Calculated properties

formula, space group, case, functional, remark, result
Nb3SbO10, Cm, -, GGA-PBEsol, doubtful, orientationally averaged effective hole mass (harmonic average) 1.556 m_0
Sc3In3Ga2BAl3N12, P3, -, r²SCAN, -, orientationally averaged effective hole mass (harmonic average) 0.800 m_0; ΔH_mix relative to Sc3Ga5BAl3N12 (P31m) and Sc3In5BAl3N12 (P31m) 9.070 meV per atom
beta-V2O5, P21/m, -, rev-vdW-DF2, -, orientationally averaged effective hole mass (harmonic average) 2.658 m_0
ordered Mg0.1Cd0.1Zn0.8Se, Pm, -, GGA-PBEsol, -, orientationally averaged effective hole mass (harmonic average) 0.260 m_0; ΔH_mix relative to CdZn4Se5 (Cm) and MgZn4Se5 (Cm) -0.653 meV per atom
K2As2SnS6, P-3, -, RPBE, -, orientationally averaged effective hole mass (harmonic average) 1.163 m_0
ordered Sn0.5Ge0.25Si0.25O2, C2, -, mBJ, doubtful, orientationally averaged effective hole mass (harmonic average) 7.779 m_0
ordered LiAl0.5In0.5Se2, I-4, -, GGA-PBEsol, -, orientationally averaged effective hole mass (harmonic average) 0.523 m_0; Voigt–Reuss–Hill shear modulus 14.70 GPa; E_Hill 38.90 GPa; highest Γ-point phonon frequency of the simulation cell 362.2 cm⁻¹; ΔH_mix relative to LiInSe2 (I-42d) and LiAlSe2 (I-42d) -0.782 meV per atom; Poisson's ratio (Voigt–Reuss–Hill average) 0.323
GeTiO3, R-3, "2D sheet, 1-layer", rev-vdW-DF2, -, orientationally averaged effective hole mass (harmonic average) 1.284 m_0
Sc2GeSiO7, Cm, -, rSCAN, doubtful, orientationally averaged effective hole mass (harmonic average) 2.920 m_0
PtPdSe2S2, -, sheet, GGA-PBE, -, orientationally averaged effective hole mass (harmonic average) 0.887 m_0
ScYLa2Be4O10, P1, -, revTPSS, doubtful, orientationally averaged effective hole mass (harmonic average) 1.348 m_0
Sn2MgBr6, P-31m, -, GGA-PBE, -, orientationally averaged effective hole mass (harmonic average) 0.518 m_0